First-principles data

With harmonic transition-state theory on r2SCAN+rVV10//rev-vdW-DF2, we obtain for CH3NHCH2(a) → CH3NHCH(a) + H(a) on the Cu(111) facet (remark: the same calculation in rev-vdW-DF2 missed its lab check on barriers) a base-10 logarithm of the forward reaction rate constant in s⁻¹ at 200 °C of 4.2, a base-10 logarithm of the forward reaction rate constant in s⁻¹ at 300 °C of 5.9, a base-10 logarithm of the forward reaction rate constant in s⁻¹ at 400 °C of 7.1 and a log10 of the reverse rate constant in s⁻¹ at 300 °C, per site at unit coverages of 7.5.
Calculations on the elementary step *BF → *B + *F on Ir(211) with harmonic transition-state theory on r2SCAN+rVV10//rev-vdW-DF2 (remark: the same calculation in rev-vdW-DF2 missed its lab check on barriers; the barrier may be too low, as DFT didn't follow the whole path) yield a base-10 logarithm of the forward reaction rate constant in s⁻¹ at 200 °C of -4.7, a base-10 logarithm of the forward reaction rate constant in s⁻¹ at 300 °C of -1.7, a base-10 logarithm of the forward reaction rate constant in s⁻¹ at 400 °C of 0.4 and a log10 of the reverse rate constant in s⁻¹ at 300 °C, per site at unit coverages of 5.5.
Calculations on the reaction cyclo[C(CH(CH2)(CH3))CHCC(CH3)(O)CHCH]* + O* → cyclo[C(CH(CH2)2)CHCC(CH3)(O)CHCH]* + OH* on Ru(10-15) with harmonic transition-state theory on optB88-vdW//rev-vdW-DF2 (remark: the same calculation in rev-vdW-DF2 missed its lab check on barriers) yield a log10 of the forward rate constant in s⁻¹ at 200 °C, per site at unit coverages of -6.3, a log10 of the forward rate constant in s⁻¹ at 300 °C, per site at unit coverages of -3.0, a log10 of the forward rate constant in s⁻¹ at 400 °C, per site at unit coverages of -0.8 and a log10 of the reverse rate constant in s⁻¹ at 300 °C, per site at unit coverages of 1.1.
Calculations on CH3N(CH3)CH2CHN(CH3)CH3(a) → CH3N(CH3)CH2CN(CH3)CH3(a) + H(a) on the Co(0001) facet with harmonic transition-state theory on RPBE//rev-vdW-DF2 yield a base-10 logarithm of the forward reaction rate constant in s⁻¹ at 200 °C of 8.2, a base-10 logarithm of the forward reaction rate constant in s⁻¹ at 300 °C of 9.0, a base-10 logarithm of the forward reaction rate constant in s⁻¹ at 400 °C of 9.7 and a log10 of the reverse rate constant in s⁻¹ at 300 °C, per site at unit coverages of 7.1.
With harmonic transition-state theory on rev-vdW-DF2, we obtain for the reaction Co(cyclo[C(CHCH3)CHCHCHCH])(EtCp)* → Co(EtCp)* + cyclo[C(CHCH3)CHCHCHCH]* on Al/Co-terminated CoAl(110) (remark: this method missed its lab check on barriers; no saddle, as the path falls straight to the products) a base-10 logarithm of the forward reaction rate constant in s⁻¹ at 200 °C of 12.3, a base-10 logarithm of the forward reaction rate constant in s⁻¹ at 300 °C of 12.5, a base-10 logarithm of the forward reaction rate constant in s⁻¹ at 400 °C of 12.7 and a log10 of the reverse rate constant in s⁻¹ at 300 °C, per site at unit coverages of 2.8.
With harmonic transition-state theory on r2SCAN+rVV10//rev-vdW-DF2, we obtain for the surface step MoF6* + H* ⟶ MoF5* + HF* on Mo3Si(110) terminated by Si (remark: the same calculation in rev-vdW-DF2 missed its lab check on barriers) a log10 of the forward rate constant in s⁻¹ at 200 °C, per site at unit coverages of -5.1, a log10 of the forward rate constant in s⁻¹ at 300 °C, per site at unit coverages of -1.9, a log10 of the forward rate constant in s⁻¹ at 400 °C, per site at unit coverages of 0.4 and a log10 of the reverse rate constant in s⁻¹ at 300 °C, per site at unit coverages of -1.5.
Calculations on *Al(CH3)2Cl + *RuCl2(CO)3 → *Al(CH3)2Cl2 + *RuCl(CO)3 on Al-terminated RuAl(100) with harmonic transition-state theory on rev-vdW-DF2 (remark: this method missed its lab check on barriers; close to its periodic image, so may depend on the cell's size; no saddle, as the path falls straight to the products) yield a log10 of the forward rate constant in s⁻¹ at 200 °C, per site at unit coverages of 11.3, a log10 of the forward rate constant in s⁻¹ at 300 °C, per site at unit coverages of 11.4, a log10 of the forward rate constant in s⁻¹ at 400 °C, per site at unit coverages of 11.6 and a log10 of the reverse rate constant in s⁻¹ at 300 °C, per site at unit coverages of 7.3.
With harmonic transition-state theory on r2SCAN+rVV10//rev-vdW-DF2, we obtain for SiH2F2(a) → SiH2F(a) + F(a) on NiSi(111)-Ni/Si (remark: the same calculation in rev-vdW-DF2 missed its lab check on barriers) a base-10 logarithm of the forward reaction rate constant in s⁻¹ at 200 °C of 6.1, a base-10 logarithm of the forward reaction rate constant in s⁻¹ at 300 °C of 7.0, a base-10 logarithm of the forward reaction rate constant in s⁻¹ at 400 °C of 7.7, a log10 of the reverse rate constant in s⁻¹ at 300 °C, per site at unit coverages of -2.5 and a log10 of the reactive sticking coefficient at 300 °C of -5.7.